Calculated properties

| Crystal | Case | Functional | Remark | Single stable charge state over the full range of EF in the Si gap [e] |
|---|---|---|---|---|
| Hf on the Si site near the interface of Si4O5N2 on Si(001) | interface 2, depth 1.7 Å into a-Si4O5N2, CN(N) = 1, CN(O) = 3 | TASK | one site in one model; shallow levels aren't counted | 0.00 |